Calculated properties

Task: estimate the r2SCAN result for Al at the Σ5 (310)[001] symmetric tilt grain boundary in bcc Mo (substituting for Mo 2.1 Å from the boundary plane, one solute atom per 0.78 nm²) (remark: this method missed its lab check).
Answer: solute binding energy relative to a substitutional site in bulk Mo, negative if bound 0.04 eV